{"compound": "CdHg2ZnTe4", "space_group": "P-4m2", "system": "+1% biaxial strain in the (110) plane", "method": "GW (G₀W₀@HSE06)", "theoretical smallest direct gap [eV]": 0.825}
{"compound": "SrMgO2", "space_group": "P4/nmm, tetragonal", "method": "vdW-DF3-opt2", "volume [Å³/atom]": 13.7}
{"compound": "CsKLi2ZrSe4", "space_group": "P2, monoclinic", "method": "MS1", "volume [Å³/atom]": 31.8}
{"compound": "Ti3NbCN3", "space_group": "P4mm", "method": "DFT (r2SCAN)", "density of states within about 0.2 eV of the Fermi level [states/eV per atom]": 0.389}